{"formula": "BaCaRh4", "sg": "F-43m", "case": "(100) surface", "xc": "PBE", "surface energy γ [J m-2]": 1.0}
{"formula": "SrSc₂Se₄ (strontium scandium selenide)", "sg": "Pnma", "xc": "r2SCAN+rVV10", "crystal density [g cm⁻³]": 4.72, "decomposition energy (negative if stable) [meV per atom]": 32, "cohesive energy E_c [eV/atom]": 5.11}
{"formula": "ClV⁺ in 3C-SiC with side Sn and back Ge at (+0.3, +2, −2)% strain", "xc": "r2SCAN energies of spin-polarised determinants", "singlet-minus-triplet energy difference [eV]": 0.11}
{"formula": "WSe2, doped with 10^20.3 cm⁻³ Nb, grown at 950 °C with anion share 0.7", "xc": "VASP (PBEsol with hybrid band edges)", "log₁₀ of the valence-band hole concentration in cm⁻³": 20.30, "acceptor ionization energy [eV]": 0.139, "dopant supersaturation [eV]": -0.244}
{"formula": "SnSe, doped with 10^15.4 cm⁻³ Na, grown at 450 °C with anion share 0.2", "xc": "VASP (PBEsol with hybrid band edges)", "log₁₀ of the valence-band hole concentration in cm⁻³": 16.84, "log10 of the compensating charge density in cm⁻³": 14.83, "log₁₀ of the solubility C_sol in cm⁻³": 19.52, "dopant supersaturation [eV]": -0.820}
{"formula": "In₃SnCl₅ (indium tin chloride)", "sg": "Pc", "case": "(110) facet", "xc": "r2SCAN+rVV10", "surface energy γ [J m-2]": 0.2}
{"formula": "P/Cl-codoped ZnTe (1% ZnSe, N_P = 10^19.93 cm⁻³, N_Cl = 10^19.3 cm⁻³, T_growth = 1000 °C, anion share = 0.32)", "xc": "VASP (PBEsol)", "log₁₀ of the valence-band hole concentration in cm⁻³": 19.81, "acceptor ionization energy [eV]": 0.0453, "log₁₀ of the solubility C_sol in cm⁻³": 20.30, "dopant supersaturation [eV]": 0.176}
{"formula": "Zr on nitride planes Al·Al·Al·Al·Al·Al·Al·Al·Al·Ga·Ga·Ga on GaN at −2.4% strain, In in channel plane 3", "xc": "PBEsol", "remark": "planes in order from the GaN", "sheet density [10¹²/cm²]": 21.2, "avg. barrier height [eV]": 1.80, "minimum nitride-plane buckling [Å]": 0.60, "two-dimensional electron gas (2DEG) depth [Å]": 5.75, "energy difference between subbands [eV]": 1.18}
{"formula": "Rh-In-Sn compound RhInSn", "sg": "I4/mmm", "case": "(100) facet", "xc": "r2SCAN", "electron work function [eV]": 4.5}
{"formula": "NaInO2", "sg": "R-3m", "xc": "r2SCAN", "E_ST (hole) [eV]": 0.39, "self-trapped hole level depth [eV]": 1.26}
{"formula": "KCu₃Se₂ (potassium copper selenide)", "sg": "R3m", "xc": "r2SCAN", "crystal density [g cm⁻³]": 5.35, "cohesive energy E_c [eV/atom]": 3.35, "density of states at the Fermi level [per eV per atom]": 0.033}
{"formula": "Sr₂NiCoO₆ (strontium nickel cobalt oxide)", "sg": "P3̄m1", "xc": "r2SCAN+U", "net spin moment [μ_B/atom]": 0.0}
{"formula": "LiZn₂AlSe₄ (lithium zinc aluminum selenide)", "sg": "I4̄", "case": "neutral V_Al", "xc": "r2SCAN", "net magnetic moment of the vacancy supercell relative to the pristine supercell [μB]": 1}
{"formula": "Na₄BaSrO₄ (sodium barium strontium oxide)", "sg": "P3̄m1", "xc": "r2SCAN", "crystal density [g cm⁻³]": 3.98, "decomposition energy (negative if stable) [meV per atom]": 15, "cohesive energy E_c [eV/atom]": 3.90}
{"formula": "SbO(AsO₄)", "sg": "C2/c", "xc": "HSE06", "calculated direct gap E_g^dir [eV]": 4.00}
{"formula": "PrCo₂As₂ (praseodymium cobalt arsenide)", "sg": "I4/mmm", "case": "(001) facet", "xc": "learned potential, on a structure that it relaxed and DFT didn't", "ΔE_C* (MLFF energy and relaxation, not DFT-relaxed) [eV]": 2.87, "CH₃ adsorption energy from a machine learning potential (structure relaxed with that potential, not DFT) [eV]": 0.33, "MLIP adsorption energy of C relative to that of CH₃ (MLIP-relaxed structure, no DFT relaxation) [eV]": 2.54}